{"formula": "V6RhSi", "sg": "Pm-3", "xc": "MS-B86bl", "density of states within about 0.2 eV of the Fermi level [states/eV per atom]": 1.115}
{"formula": "BaCdAu₂Zn", "sg": "F222, No. 22", "xc": "hybrid DFT (HSE06)", "density of states within about 0.2 eV of the Fermi level [states/eV per atom]": 0.372}
{"formula": "NbRu₄Zn₂Ge", "sg": "P4/mmm, No. 123", "xc": "DFT (r2SCAN)", "density of states within about 0.2 eV of the Fermi level [states/eV per atom]": 0.752}
{"formula": "Zr₃B₄", "sg": "Immm, No. 71", "xc": "hybrid DFT (HSE06)", "density of states within about 0.2 eV of the Fermi level [states/eV per atom]": 0.334}
{"formula": "CsZn₄BiAs₂", "sg": "P4/mmm, No. 123", "case": "at 0.5 GPa", "xc": "SCAN", "density of states within about 0.2 eV of the Fermi level [states/eV per atom]": 0.083}
{"formula": "MnFe2Co3", "sg": "P4/mmm", "case": "+2.4% biaxial strain in the (110) plane", "xc": "DFT (PBEsol)", "density of states within about 0.2 eV of the Fermi level [states/eV per atom]": 0.473, "spin polarisation near the Fermi level [%]": 27.45, "largest spin moment on one atom [μB]": 3.096, "energy relative to the unstrained cell [meV/atom]": 15.42, "mean in-plane stress, positive in tension [GPa]": 8.880}
{"formula": "Hf4N", "sg": "Pm-3m", "case": "-0.75% uniaxial strain along [001]", "xc": "HSE03", "density of states within about 0.2 eV of the Fermi level [states/eV per atom]": 0.821, "energy relative to the unstrained cell [meV/atom]": 0.564, "uniaxial stress, positive in tension [GPa]": -1.366}
{"formula": "Sc4CSeS2", "sg": "P2/m", "xc": "hybrid DFT (HSE06)", "density of states within about 0.2 eV of the Fermi level [states/eV per atom]": 0.254}
{"formula": "Hf₂IrCo₃", "sg": "R3̄m, No. 166", "xc": "HISS", "density of states within about 0.2 eV of the Fermi level [states/eV per atom]": 0.473, "spin polarisation near the Fermi level [%]": -19.04, "largest spin moment on one atom [μB]": 1.894}
{"formula": "CaPdGa₂Ge", "sg": "I4mm, No. 107", "xc": "optB88-vdW", "density of states within about 0.2 eV of the Fermi level [states/eV per atom]": 0.346, "shear modulus (Hill average) [GPa]": 20.17, "Young's modulus (Hill average) [GPa]": 54.60, "elastic constant C11 [GPa]": 81.56, "elastic constant C12 [GPa]": 36.05, "elastic constant C13 [GPa]": 61.43}
{"formula": "TaWSe₂Te₂", "sg": "P3m1, No. 156", "case": "-0.5% biaxial strain in the (0001) plane", "xc": "DFT (LDA)", "density of states within about 0.2 eV of the Fermi level [states/eV per atom]": 0.516}
{"formula": "Mg₂PtCu", "sg": "P4/mmm, No. 123", "xc": "hybrid DFT (HSE06)", "remark": "doubtful", "density of states within about 0.2 eV of the Fermi level [states/eV per atom]": 0.256, "mean Fermi velocity [10⁵ m/s]": 10.66}
{"formula": "MgLu3O", "sg": "Pmmm", "case": "on the lattice of MgSc3O", "xc": "rMS-RPBEl", "density of states within about 0.2 eV of the Fermi level [states/eV per atom]": 0.670}
{"formula": "ZrVAl₂", "sg": "P4/mmm, No. 123", "xc": "WC", "density of states within about 0.2 eV of the Fermi level [states/eV per atom]": 0.701}
{"formula": "V₃MoRu₂", "sg": "P4/mmm, No. 123", "xc": "WC", "density of states within about 0.2 eV of the Fermi level [states/eV per atom]": 0.980}
{"formula": "CaGeC", "sg": "P4/nmm, No. 129", "xc": "hybrid DFT (HSE06)", "density of states within about 0.2 eV of the Fermi level [states/eV per atom]": 0.161}